Computed values

When rhombohedral NiPt3Ge4Te4 (R3, No. 146) is calculated with HSE06, the calculated Eg is 0.0 eV.

When orthorhombic CsNi2CoO6 (Cmcm, No. 63) is calculated with r2SCAN+U, the volume is 14 Å^3/atom.